{"formula": "V_Al near the Al2O3/Al0.25Ga0.75N(0001) interface", "case": "6.0 Å deep in Al0.25Ga0.75N from interface 1, the Ga-polar (0001) face of Al0.25Ga0.75N in contact with Al2O3, 4-fold N coordinated", "xc": "TASK", "remark": "one site in one model; a metastable level in HSE06; the defect moves or rebonds away from this site; a broken-symmetry spin state; the same calculation in HSE06 missed its lab check", "thermodynamic charge transition level ε(+2/+1) referenced to the Al0.25Ga0.75N valence band maximum [eV]": 0.33}
{"formula": "Ga_Si near the interface of the Si3N4-capped polar faces of Al0.25Ga0.75N", "case": "2.8 Å into the amorphous Si3N4 from interface 2, the N face, (000-1), of Al0.25Ga0.75N against Si3N4, at a site bonded to 4 N", "xc": "HISS", "remark": "one site in one model; involves a charge at which the stack's own anions bond to each other; not converged with the cell's size; the same calculation in HSE06 missed its lab check", "thermodynamic charge transition level ε(+1/-1) referenced to the Al0.25Ga0.75N valence band maximum [eV]": 2.17}